Simulation summary

r2SCAN+U gives Zn₂Cr₃O₈ (space group P1̄, triclinic) a magnetic polarization J of 0.51 T.

DFT (r2SCAN) predicts that ordered Ta₀.₅Nb₁.₅InC (space group P3m1, trigonal) has a real part ε_1 of the complex permittivity for 633 nm light of 9.6 and an ε_2 at 633 nm of 16.

DFT (r2SCAN) predicts that Nb₂RuAu (space group I4/mmm, tetragonal) has an unscreened intraband plasma energy of 6.19 eV, a lowest of the three principal unscreened plasma energies of 5.70 eV, a first (lowest) plasmon energy of 13.14 eV, a −Re(ε)/Im(ε) at a wavelength of 633 nm of 0.15, a total solar absorptance of an opaque surface of 36 % and a daylight transmittance of a 10 nm film of 13 %.

DFT (r2SCAN) predicts that NiSc₆Se₅ (space group C2/m, monoclinic) has a plasma frequency ω_p of 1.28 eV, a Fermi-surface rms average of v_F of 2.38 ×10⁵ m/s, a bulk resistivity × electron mean free path of 78.6 ×10⁻¹⁶ Ω m², a lowest free-carrier plasma energy of 1.24 eV, a highest plasma frequency ω_p in any direction of 1.36 eV and a resistivity × MFP along the best axis of 68.2 ×10⁻¹⁶ Ω m².

r2SCAN+rVV10 predicts that Fr₂BePo₂ (space group Ibam, orthorhombic) has an average Bader volume per Fr atom of 47.8 Å³, an average Bader volume per Be atom of 4.3 Å³ and an average Bader volume per Po atom of 58.4 Å³.

DFT (r2SCAN) gives AlCr₂S₄ (space group Fd3̄m, cubic) an Al 3p contribution to N(E_F) in states per eV per Al atom of 0.15, a Cr 3d contribution to N(E_F) in states per eV per Cr atom of 0.86 and a S 3p contribution to N(E_F) in states per eV per S atom of 0.15.

DFT (r2SCAN) gives Cr₂Mn₄Zn₃N₃ (space group C2/c, monoclinic) a N(E_F) of 0.29 per eV per atom.

DFT (r2SCAN) gives ZrCoPt₂ (space group P4/mmm, tetragonal) a DOS at E_F with SOC of 0.25 per eV per atom and a cohesive energy including spin-orbit coupling of 5.93 eV per atom.

r2SCAN+rVV10 gives Ni5GeSe2 (space group I4/mmm) a shortest Ni–Se bond length of 2.32 Å, a shortest Ni–Ge bond length of 2.48 Å and a shortest Ni–Ni distance of 2.48 Å.

hybrid DFT (HSE06) predicts that YAuGeS₃ (space group Cmcm, orthorhombic) has a calculated band-gap energy of 1.35 eV.

DFT (r2SCAN) gives Ca₃PtAl₃Sn₂ (space group P6̄2m, hexagonal) an intensity reflection coefficient at 450 nm of 49 %, an intensity reflection coefficient at 550 nm of 58 %, an intensity reflection coefficient at 633 nm of 55 % and an intensity reflection coefficient at 650 nm of 53 %.

DFT (r2SCAN) predicts that Y₂MnIr₄Ga₃ (space group P4̄m2, tetragonal) has a DOS at E_F with SOC of 0.39 per eV per atom.

DFT (r2SCAN) gives Sc3Ru2Ir (space group P4/mmm) a number of electrons in occupied 3d states per Sc atom of 1.8, a band center ε_3d − E_F of occupied Sc states of -2.00 eV, a number of electrons in occupied 4d states per Ru atom of 7.6, a band center ε_4d − E_F of occupied Ru states of -1.65 eV, a number of electrons in occupied 5d states per Ir atom of 8.1 and a band center ε_5d − E_F of occupied Ir states of -2.58 eV.

DFT (r2SCAN) predicts that PtAuSb4 (space group P21/c) has a C_abs/V of a small sphere in water (400–700 nm) of 9.3 μm²/μm³ and a C_abs/V of a small sphere in water (700–1350 nm) of 3.1 μm²/μm³.

r2SCAN + spin-orbit coupling predicts that MgSn(CO₃)₂ (space group R3̄, rhombohedral) has a spin-orbit-induced spin splitting in the valence band of 0.00 meV, a valence-band linear Rashba/Dresselhaus spin-splitting coefficient of 0.00 eV Å, a conduction-band spin splitting of 0.00 meV and a conduction band spin splitting parameter α_c of 0.00 eV Å.

r2SCAN+rVV10 gives Rb₄VSe₄ (space group P4₂/nmc, tetragonal) a conduction-band density-of-states effective mass of 9.4 m0, an effective density of states for electrons at room temperature of 7.2e+20 cm⁻³, a CB1–CB2 separation within the CBM spin channel of 0.00 eV, an exchange splitting between the conduction band minima of the two spin channels of 0.81 eV, a m_h of 10 m0 and a valence-band density-of-states effective mass of 5.0 m0.